Computed values

r2SCAN run on Mg3MoN4 (C2) finished: B0 = 158 GPa
r2SCAN run on Rb8C2I3Br3 (R-3m) finished: B0 = 13 GPa
r2SCAN run on Pd8AuAl2 (C2/m) finished: B0 = 171 GPa
r2SCAN run on Ca2Fe3Si4 (Cmcm) finished: B0 = 93 GPa